First-principles data

When MeOH adsorbed on amorphous SiO2 with 4.1 OH per nm² (non-dissociative adsorption, θ = 0.69 nm⁻²) is calculated with r2SCAN+rVV10 (remark: one small patch, and a learned potential made the glass; the surface is metastable, as it has a lower form), the shortest H···O hydrogen-bond distance (surface O-H donor) is 1.61 Å, the largest change in C-O bond length on adsorption is 0.011 Å, the largest change in O-H bond length on adsorption is 0.011 Å and the largest change in C-H bond length on adsorption is -0.003 Å.
We ran r2SCAN+rVV10 on HCl adsorbed on TiN(111), with a full layer of O in the places of the next N, and H on one O in three (coverage 1.08 per nm², intact) (remark: an idealized termination) and found that its minimum H-bond length, adsorbate Cl-H···O (H···acceptor distance) is 1.42 Å and its largest change in Cl-H bond length on adsorption is 0.121 Å.